DFT results

Calculations on NiYF7 in P312 with r2SCAN+U yield an enthalpy of formation of -2.77 eV/atom.
Calculations on Cs2SiOS2 in C2/m with r2SCAN+rVV10 yield an enthalpy of formation of -1.79 eV/atom.
Calculations on GeCl2 in Pnma with r2SCAN+rVV10 yield an enthalpy of formation of -0.88 eV/atom.
With r2SCAN, we obtain for Na5Ir2HF12 in P-1 (NM calculation) an enthalpy of formation of -2.28 eV/atom.
Experimentally, SrI2 (Pbca) has a formation enthalpy of -570 kJ/mol, or -1.97 eV/atom (298 K). Calculations on SrI2 in Pca21 with r2SCAN+rVV10 yield an enthalpy of formation of -1.93 eV/atom.
With r2SCAN+D4, we obtain for BiSbSeS2 in P3m1 an enthalpy of formation of -0.33 eV/atom.
Calculations on OsRuYSb in P4/nmm with r2SCAN+rVV10 yield an enthalpy of formation of -0.21 eV/atom.
Calculations on IrSrAs in P213 with r2SCAN+rVV10 yield an enthalpy of formation of -0.88 eV/atom.